formula & symmetry & case & method & result \\
\hline
ordered LiTa0.5Nb0.5O3 & Amm2 & +0.5% biaxial strain parallel to (001) & r2SCAN & longest center-to-vertex distance in the Ta coordination polyhedron 1.977 angstrom; lattice strain perpendicular to the (001) planes -0.638 % \\
Ta-Pt compound TaPt & Cmcm & +3% biaxial strain parallel to (010) & r2SCAN & longest center-to-vertex distance in the Ta coordination polyhedron 2.886 angstrom; lattice strain perpendicular to the (010) planes -2.341 % \\
Ta-Pd compound TaPd2 & Cmcm & +1.6% biaxial strain parallel to (001) & PBEsol & longest center-to-vertex distance in the Ta coordination polyhedron 2.860 angstrom; lattice strain perpendicular to the (001) planes -1.775 % \\
TaWSe3S & Pm & +1.5% biaxial strain parallel to (001) & r2SCAN+D3(BJ) & longest center-to-vertex distance in the Ta coordination polyhedron 2.587 angstrom; lattice strain perpendicular to the (001) planes -0.506 % \\